hexagonal Hf (hafnium metal) [P6₃/mmc], under [10-10] uniaxial tensile stress by r²SCAN (remark: past the first instability in r2SCAN) → true tensile stress σ at ε = 22.5% 13.9 GPa, true tensile stress σ at ε = 25% 13.6 GPa, true tensile stress σ at ε = 27.5% 12.8 GPa
tetragonal rutile stannic oxide, Hg on the Sn site (Hg_Sn), charge +1, spin 1/2, about C2h symmetry, nucleus: O with 1 Hg at 2.05 Å and 2 Sn at 2.09 to 2.13 Å, 2.65 Å from the atom with the most spin, mean of 2 alike by r²SCAN on HSE06 geometries (remark: in a test radical the isotropic part was over 25% off the all-electron value) → isotropic hyperfine parameter a for ¹⁷O -11.5 MHz, ¹⁷O anisotropic hfi parameter (A∥ − a)/2 -7.86 MHz
diffusion of the interstitial H along the coincidence interface of tetragonal MoSi2(110) with Ru(0001), 7:19 surface unit cells, twist angle 4.2°, in-plane strain in Ru of 1.6% and 1.3% by PBEsol (remark: the same calculation in r2SCAN missed its lab check; an idealized interface) → segregation energy relative to the same defect in bulk MoSi₂ (negative = favourable) -0.94 eV
HfZrO4 [Pc], N on O's site next to Y on Hf's site, polar orthorhombic phase, Hf and Zr in alternate (001) planes, charge +2, on the O site with 2 Zr at 2.04 to 2.16 Å and 1 Hf at 2.13 Å, atom: Y with 7 O at 2.14 to 2.98 Å, part of the defect by HSE06 ΔSCF on r²SCAN geometries (remark: such values missed their lab check, which had only other elements) → Y 3d binding energy minus that of yttrium substituting for hafnium in charge state -1 0.77 eV
Si grain-boundary diffusion in the Σ = 11 (332)[1-10] symmetric tilt GB of FCC Al by r²SCAN (remark: this method missed its lab check) → energy barrier for migration along [1-10] of the pair formed by Si on an Al site and an Al vacancy 0.64 eV, energy barrier for migration along [11-3] of the pair formed by Si on an Al site and an Al vacancy 0.92 eV, Si interstitial/interstitialcy migration energy, [1-10] direction 0.54 eV, Si interstitial/interstitialcy migration energy, [11-3] direction 1.23 eV
Zn adatom on Rh(100) by r²SCAN+rVV10 (remark: the program warned about an electronic state) → nearest-neighbour distance to Rh at the preferred adsorption site 2.52 Å, adatom height at the lowest-energy site, relative to the outermost atom of the clean surface 1.64 Å, net Bader charge at the lowest-energy adsorption site 0.33 e, adatom local spin magnetic moment, magnitude, by Hirshfeld analysis at the energetically most favourable site 0.00 μB
reaction Al(iPr-amd)Cl* → AlCl* + iPr-amd* on Al-terminated NiAl(100), iPr-amd: N,N'-diisopropylacetamidinate by RPBE//rev-vdW-DF2 (remark: this method puts whole depositions too far uphill) → ΔrE for separately adsorbed species -1.02 eV
hexagonal Co (cobalt metal) [P6₃/mmc], diffusion of interstitial P, ferromagnetic phase by r²SCAN on rescaled RPBE geometries (remark: not checked against measurements; this functional tends to overestimate metals' moments) → activation barrier for 3D migration neglecting zero-point vibrational energy 0.84 eV, energy barrier to diffusion in 3D with zero-point vibrational energy from RPBE 0.82 eV
the reaction MoCp2Cl2(g) + 2 AlH3(N(CH3)3)(g) → Mo(s) + 2 AlCl(g) + 2 N(CH3)3(g) + 5/2 CH2CHCCH(g) + 3 H2(g) by CCSD(T) with measured sublimation enthalpies → ΔrH(298 K) 6.66 eV
amorphous In-Zn oxide (In:Zn = 5:1), O atom (bonded to 3 In; to 3 In and 1 Zn without the defect; 3.71 Å from the defect) at an O vacancy holding one H (charge +1; as H on metal; the missing O was bonded to 1 In and 2 Zn; nearest metals Zn at 1.8 Å, Zn at 1.9 Å, In at 2.0 Å, In at 3.2 Å and In at 3.7 Å) by HSE06 on r²SCAN geometries (remark: such values missed their lab check; a learned potential made the glass) → electric quadrupole coupling constant C_Q of the O-17 nucleus 5.81 MHz
gaseous SiMe2(NMe2)2, name: bis(dimethylamino)dimethylsilane by binary-encounter-Bethe (BEB) theory on Hartree-Fock orbitals with an ωB97M-V threshold (remark: this method missed its lab check) → total electron ionization (EI) cross-section maximum 24.3 Å²
short-circuited TiN(111)/HfO₂(001)/TiN(111) capacitor with a polar Pca2_1 film and Ti-terminated electrodes, 8 cation planes thick, rock-salt TiN strained to fit the film, abrupt single-domain model, polarization counted from cubic fluorite, with 1/2 O removed and 1/2 F added for each outermost cation at its top interface, polarized away from the top interface, planes counted from the interface that the polarization points away from by r²SCAN+rVV10 (remark: not checked against measurements) → Bader charge averaged over the cations in cation plane 7 2.64 e, Bader charge averaged over the cations in cation plane 8 1.90 e
AlN (aluminium nitride), Hf–Mg complex (Hf_Al–Mg_Al), charge +1, spin 1/2, about Cs symmetry, nucleus: Al with 4 N at 1.89 to 1.90 Å, 2.85 Å from the atom with the most spin by HSE06 → e²qQ/h of ²⁷Al 1.28 MHz, electric field gradient asymmetry parameter 0.19, net spin within the atom's Voronoi cell -0.005 electrons, Ns↑ − Ns↓ in the atom's PAW sphere 0.001 electrons, PAW-sphere p spin population of the atom -0.002 electrons, Nd↑ − Nd↓ in the atom's PAW sphere -0.001 electrons
bare RuAl(110), ordered monolayer of the alkyne C10H18 (R-C≡CH → RCC* + ½ H2, R = octyl), 3.99 molecules per nm², 1 per cell by BEEF-vdW on rev-vdW-DF2 geometries (remark: not checked against measurements; r2SCAN+rVV10's magnetism here may be an artefact) → energy change per molecule on reaction of the gas with the uncoated surface (negative if energy is released) -2.30 eV, work function of the surface without the monolayer 4.91 eV
bismuth at the coincidence-lattice interface between Cu(111) and the Al-terminated (0001) face of wurtzite-structure AlN, Γ = 1/0.72 atoms/nm², 13:9 interface supercell, twisted by 13.9°, AlN lattice strained -2.2% and -2.2% by r²SCAN (remark: this method missed its lab check; an idealized interface, with no sites tried inside the AlN; the conductor would break within itself first; includes a transfer of charge that parted faces wouldn't have) → solute-induced change in the work of separation per solute atom in the Rice-Wang model, solute on the AlN side after fracture (negative = embrittling) -3.20 eV, areal change in work of separation caused by the solute (negative if embrittling), solute on the AlN fracture surface -0.71 J/m²
α-cristobalite SiO2(101) with 4.9 single silanols per nm², reaction O-H* + O-Zr(NMe2)3* → (O)2Zr(NMe2)2* + HNMe2 (later ligand exchange; following O-H* + Zr(NMe2)4 → O-Zr(NMe2)3* + HNMe2; the grafted Zr is bonded to one O and one OH of the surface), 1.63 nm² cell by r²SCAN+rVV10 (remark: the starting surface has a lower form) → new Zr-O bond length in the product 2.00 Å